| crystal | symmetry | system | method | remark | result |
|---|---|---|---|---|---|
| CuAl6 | R-3 | - | TM | - | density of states within about 0.4 eV of the Fermi energy 0.399 states/eV per atom |
| triclinic FNPd | P-1 | - | r2SCAN | doubtful: it relaxed to a cell whose proportions differ from the given one's by over 8% | density of states within about 0.4 eV of the Fermi energy 0.225 states/eV per atom |
| triclinic Al4Mo | P1 | cadmium incorporated on the aluminum sublattice (CdAl) (site 2 of 7), sublattice concentration 1/24 | r²SCAN+SOC | - | density of states within about 0.4 eV of the Fermi energy 0.377 states/eV per atom |
| Cr3Si-type Mo3Pt | - | gold incorporated on the platinum sublattice (AuPt), sublattice concentration 1/8 | r²SCAN+rVV10 | - | density of states within about 0.4 eV of the Fermi energy 0.940 states/eV per atom |
| cubic AlLa3O | Pm-3m | neutral hydrogen in an interstitial position (H_i), 40-atom simulation cell | LDA | - | density of states within about 0.4 eV of the Fermi energy 0.599 states/eV per atom |
| CaNi4Sb2 | P42/mnm | - | r²SCAN-L | - | density of states within about 0.4 eV of the Fermi energy 0.887 states/eV per atom |
| hexagonal Nb3S4 | P63/m | lanthanum incorporated on the niobium sublattice (LaNb), sublattice concentration 1/12 | r2SCAN | - | density of states within about 0.4 eV of the Fermi energy 0.345 states/eV per atom |
| trigonal AlN6NbW4 | P3m1 | - | PBEsol | - | density of states within about 0.4 eV of the Fermi energy 0.599 states/eV per atom; arithmetic mean of the Voigt and Reuss shear moduli 71.55 GPa; Hill-averaged Young's modulus 197.4 GPa; C11 328.7 GPa; C12 187.8 GPa; C13 242.7 GPa |